Simulation summary

- bare Ru(0001) slab, reaction HfCp(NMe2)3 → C11H22HfN3* + H* (by C-H scission; HfCp(NMe2)3 = (cyclopentadienyl)tris(dimethylamido)hafnium) at a full inhibitor layer of butylamine (bound by BuNH2 → C4H10N* + ½ H2; 2.5 per nm²), less one molecule per cell,, in-plane cell area 1.57 nm²: optB88-vdW//r2SCAN+rVV10 (remark: not checked against measurements; an unconfirmed saddle) apparent barrier (transition state vs. separated reactants) -1.14 eV, surface reaction barrier starting from the adsorbed state 0.68 eV, ΔE‡ shift of the TS level by the inhibitor (inhibited − uninhibited, best site on each) 1.04 eV
- amorphous Ta₂O₅ film surface with an areal OH density of 4.7/nm², reaction O-H* + Ru(tmm)(CO)3 → O-Ru(CO)3(tmm·H)* (Ru(tmm)(CO)3 = tricarbonyl(trimethylenemethane)ruthenium) at a full inhibitor layer of aniline (bound by aniline + OH* → C6H6N* + H2O; 3.9 per nm²), less one molecule per cell,, in-plane cell area 1.27 nm²: rev-vdW-DF2//r2SCAN+rVV10 (remark: not checked against measurements; one patch of a glass that a learned potential made; the slab has a lower form) apparent barrier (transition state vs. separated reactants) 0.69 eV, surface reaction barrier starting from the adsorbed state 1.20 eV, ΔE‡ shift of the TS level by the inhibitor (inhibited − uninhibited, best site on each) 0.36 eV, reaction energy from the separated reactants to the adsorbed products -0.32 eV
- clean TiN(100) surface, reaction [C6H4N3]* + Ru(EtCp)2 → EtCp* + [C6H4N3]Ru(EtCp)* (Ru(EtCp)2 = bis(ethylcyclopentadienyl)ruthenium) at a full inhibitor layer of benzotriazole (bound by benzotriazole → C6H4N3* + ½ H2; 5.0 per nm²), in-plane cell area 1.78 nm²: optB88-vdW//r2SCAN+rVV10 (remark: not checked against measurements; a surface atom is drawn up, over an unknown barrier; from a constrained structure, not a true saddle; its electronic state is in doubt) apparent barrier (transition state vs. separated reactants) 11.86 eV, surface reaction barrier starting from the adsorbed state 12.76 eV
- β-Si₃N₄(0001) surface terminated with 6.0 OH nm⁻² and 6.0 NH nm⁻², reaction N-H* + HfCl4 → N-HfCl3* + HCl, in-plane cell area 1.50 nm²: HSE06-D3(BJ)//r2SCAN+rVV10 (remark: r2SCAN+rVV10 missed its lab check on barriers; a higher saddle may lie on the way; a lower path may exist; other bonds change too; the slab has a lower form) apparent barrier (transition state vs. separated reactants) 1.03 eV
- silanol-terminated SiO₂(101) in the α-cristobalite structure, αOH = 4.9 OH/nm² (single silanols only), reaction O-SiMe2(NMe2)* + O3 → O-SiMe2(NMeCH2-OOOH)* (oxidant's insertion; following O-H* + SiMe2(NMe2)2 → O-SiMe2(NMe2)* + HNMe2; the grafted Si is bonded to one O of the surface), in-plane supercell area 1.63 nm²: r2SCAN+rVV10 (remark: not checked against measurements; a lower path may exist; one determinant describes ozone poorly) apparent activation energy (TS relative to the separated reactants) -0.31 eV, reverse barrier height Eb,rev 1.79 eV
- amorphous phase of TiO₂, reaction Ti-O + H2O → Ti-OH + H-O of one molecule with one Ti-O bond, for cleavage of one 1.88 Å bond selected for a low transition-state energy, where the attacked Ti has 5 O neighbors and the departing O has 3 Ti neighbors, with angles of 101° and 127° to the bond at that O: r2SCAN on r2SCAN+rVV10 geometries (remark: barely checked against measurements; a learned potential made the glass; other bonds change too; probably about 0.2 eV too low, to judge by coupled cluster on molecules; the search is unsure in glasses with a metal; the attacked bond doesn't fully break) TS energy (relative to the isolated molecule and bare glass) -0.01 eV, barrier to reaction from the molecule's energetically most favourable state beside the bond 0.74 eV
- amorphous Al₂O₃ film surface with an areal OH density of 7.2/nm², reaction MoCl5 → MoCl4* + Cl* at a full inhibitor layer of benzotriazole (bound by benzotriazole + OH* → C6H4N3* + H2O; 3.6 per nm²), less one molecule per cell,, in-plane cell area 1.11 nm²: r2SCAN+rVV10 (remark: not checked against measurements; an unconfirmed saddle; one patch of a glass that a learned potential made; the slab has a lower form) apparent barrier (transition state vs. separated reactants) -0.53 eV, surface reaction barrier starting from the adsorbed state 1.02 eV, ΔE‡ shift of the TS level by the inhibitor (inhibited − uninhibited, best site on each) 1.23 eV
- bare W(110) slab, reaction Hf(OtBu)4 → C16H35HfO4* + H* (by C-H scission; Hf(OtBu)4 = tetrakis(tert-butoxo)hafnium) at a full inhibitor layer of pyridine (bound by pyridine → C5H4N* + ½ H2; 4.7 per nm²), in-plane cell area 1.48 nm²: r2SCAN+rVV10 (remark: not checked against measurements; the inhibitors move aside, over an unknown barrier) apparent barrier (transition state vs. separated reactants) 2.08 eV, surface reaction barrier starting from the adsorbed state 3.03 eV, ΔE‡ shift of the TS level by the inhibitor (inhibited − uninhibited, best site on each) 4.99 eV, reaction energy from the separated reactants to the adsorbed products 1.57 eV